First-principles data

We ran r2SCAN on the Si–N complex (Si_Ga–N_i) in hexagonal GaN (charge +1, Cs symmetry, local vibrational mode: the 5th highest of 11, mostly of atoms other than the defect's N and Si) (remark: may lie within the host's longitudinal optical band) and found that its fraction of the mode's kinetic energy on an N atom 1.78 Å from the defect's Si (larger fraction of 2 such atoms) is 0.44, its kinetic energy distribution (KED) fraction for the more weakly contributing of 2 N atoms located 1.78 Å from the defect Si is 0.23, its fraction of the mode's kinetic energy on one N atom 1.76 Å from the defect Si atom is 0.08, its mode kinetic energy fraction on the defect Si is 0.07 and its mode kinetic energy fraction on the defect N is 0.02.

When N on O's site next to N on O's site in rhombohedral LaAlO3 in R-3c (charge +3, C1 symmetry, local vibrational mode: the only one, mainly a stretch of N-N) is calculated with r2SCAN, the fraction of the mode's kinetic energy on one of the two N atoms of the defect is 0.52, the fractional contribution to the mode's kinetic energy from the defect's other nitrogen atom is 0.48 and the polar angle θ of the displacement relative to c (one N of the two in the defect) is 35 °.